Simulation summary

1. gas-phase ligand exchange AlH(CH3CH(CH3)O)(CH3) + SiH4 → AlH2(CH3CH(CH3)O) + SiH3CH3: ωB97M-V//ωB97X-D3(BJ) (remark: not checked against measurements) ΔH_rxn at 298 K 6.7 kJ mol⁻¹, reaction free energy ΔG at 100 °C and 1 bar 2.5 kJ mol⁻¹, reaction free energy ΔG at 200 °C and 1 bar 0.6 kJ mol⁻¹, reaction free energy ΔG at 300 °C and 1 bar -1.5 kJ mol⁻¹, reaction free energy ΔG at 400 °C and 1 bar -3.7 kJ mol⁻¹
2. bare Al(111), ordered monolayer of the amine C10H6F17N (R-NH2 → RNH2*, R = 1H,1H,2H,2H-perfluorodecyl), 2.42 molecules per nm², 1 per cell: rev-vdW-DF2 (remark: this kind of calculation missed its lab check) height of the monolayer's topmost atom above that of the uncoated surface, excluding hydrogen atoms 10.4 Å
3. m-ZrO2, Nb_Zr–V_O center, charge +2, spin 1/2, on the O site with 3 Zr at a mean 2.09 Å, about C1 symmetry, nucleus: Zr with 7 O at 2.05 to 2.28 Å, 3.4 Å from the atom with the most spin: DD-PBE0 on HSE06 geometries net spin within the atom's Voronoi cell 0.006 electrons
4. S/Rh(111) with 1.3 S atoms nm⁻² adsorbed on the originally clean surface, reaction 1/2 S2(g) → S(surface), 0.75 nm² supercell: r2SCAN+rVV10 (remark: this method missed its lab check; r2SCAN+rVV10's magnetism here may be an artefact) mean ΔE_rxn from zero up to this coverage -3.33 eV
5. layered hexagonal (held flat) AlN with Mg on 8.33% of the cation sites and V on 4.17% of the cation sites, stress-free, one quasi-random Al42Mg4V2N48 cell: r2SCAN+rVV10 ECN(Al) 4.7, mean bond length of aluminum atoms 1.946 Å, ECN(Mg) 4.9, mean bond length of magnesium atoms 2.073 Å, ECN(V) 4.2, mean bond length of vanadium atoms 1.872 Å
6. hydroxylated α-cristobalite SiO2(101) (single silanols, 4.9 OH/nm²), gain peak (mostly the N-H stretch of NH bonded to Hf and N) in the infrared difference spectrum (after less before, reacting groups only, field normal to the surface, 20 cm-1 line width) of the step O-HfCl3* + Me2NNH2 → O-HfCl2(NHNMe2)* + HCl (earlier: HfCl4 binds at O-H and loses Cl as HCl), 1.6 nm² surface cell: r2SCAN+rVV10 (remark: not checked against measurements; the product may have lower forms) IR intensity gain per cell, expressed as a single line of equal peak height 3.2 km/mol
7. GaAs (111)B (clean, 2x2 reconstruction), reaction Sb2(g) → Sb2* (adsorption of a growth species), 1.66 nm² supercell: r2SCAN+rVV10 (remark: not checked against measurements; a bond of the slab itself opens) E_ads (negative for exothermic adsorption) -1.64 eV
8. single cobalt adatom on a bare GaN(10-10) surface, not reacted with the substrate: DFT-PBEsol (remark: the same calculation in r2SCAN+rVV10 missed its lab check; the intact adatom is only metastable) binding energy relative to the free atom (positive = bound) 3.18 eV
9. 2H-AlN, Zr_Al–V_Al center, charge -1, spin 1/2, about C1 symmetry, nucleus: Al with 4 N at 1.87 to 1.89 Å, 1.87 Å from the atom with the most spin: PBEsol on HSE06 geometries net spin within the atom's Voronoi cell 0.004 electrons
10. β-Si3N4(0001) with a mixed termination of 6.0 NH2 nm⁻² and 6.0 NH nm⁻², etch step (*N)2(*NH)Ge(NH2) + HCl(g) → (*N)2(*NH)GeCl + NH3(g) (HCl replacing NH2; Ge in place of the reacting Si atom), cell area 1.50 nm²: r2SCAN+rVV10 (remark: this method missed its lab check on barriers; a higher saddle may lie on the way; the saddle covers only a later part of the step; the saddle covers only part of the step) reverse barrier height measured from the adsorbed product state 1.12 eV
11. one additional He atom incorporated in an amorphous Ti35Si22N43 matrix, single model, transition state limiting the easiest long-range path, neighbours Ti (1.93 Å), Ti (2.21 Å), N (2.25 Å), ZPE not included: PBEsol on rescaled r2SCAN geometries (remark: not checked against measurements; a lowest site has an imaginary mode, so a lower one may exist; for H in metallic glasses such barriers are mostly above the measured ones; a learned potential made the glass) Ea,diff 2.39 eV
12. amorphous oxide with a metal composition of In:Ga:Zn = 1:3:6, O atom (bonded to 1 Ga and 2 Zn; 3.12 Å from the defect) (the higher in shift of 2 such) at interstitial H (charge -1; as H on metal; nearest metals Zn at 1.7 Å, Zn at 1.7 Å, Zn at 3.1 Å, Zn at 3.1 Å and Zn at 3.3 Å): DFT (r2SCAN) (remark: not checked against measurements; a learned potential made the glass; usually not the lowest form at this charge; without the cell's charged background, about 0.2 eV higher per unit of positive charge; with the core hole its sign may differ) O 1s binding energy shift without final-state effects, relative to the O average in the defect-free film -0.01 eV, change in the atom's initial-state O 1s binding energy on introducing the defect -0.18 eV